Calculated properties

| compound | space group | system | functional | result |
|---|---|---|---|---|
| Mo | Im-3m, #229 | pair of substitutional copper (replacing molybdenum) and interstitial hydrogen atoms, 108-site supercell, 1.68 Å apart, sharing 2 host neighbours, H beside 3 Mo | r²SCAN | change in relaxation volume upon pair formation -0.5 Å³; largest shift in position of any host atom 0.06 Å; net Bader charge of copper -0.32 e; shortest copper-molybdenum distance 2.62 Å; displacement of Cu from the ideal lattice site 0.25 Å; net Bader charge of hydrogen -0.44 e |
| Cu | Fm-3m, #225 | pair of substitutional nickel (replacing copper) and interstitial carbon atoms, 108-site supercell, 1.78 Å apart, sharing 4 host neighbours, C beside 5 Cu | r²SCAN | change in relaxation volume upon pair formation -0.2 Å³; largest shift in position of any host atom 0.13 Å; net Bader charge of nickel 0.10 e; shortest nickel-copper distance 2.48 Å; displacement of Ni from the ideal lattice site 0.09 Å; net Bader charge of carbon -0.90 e |